Computed values

β-Ga<sub>2</sub>O<sub>3</sub> (space group C2/m), (V<sub>O</sub>–V<sub>Ga</sub>) defect complex, charge -1, on the Ga site with 4 O at 1.84 to 1.87 Å, the Ga site with 4 O at 1.84 to 1.87 Å, the O site with 3 Ga at 1.84 to 1.94 Å and the Ga site with 4 O at 1.84 to 1.87 Å, atom: O with 3 Ga at 1.89 to 1.94 Å, 2.0 Å from the defect by r2SCAN → ground-state partial charge on oxygen from Bader analysis -1.26 e, Bader charge difference Δq of O (defective minus pristine crystal) 0.05 e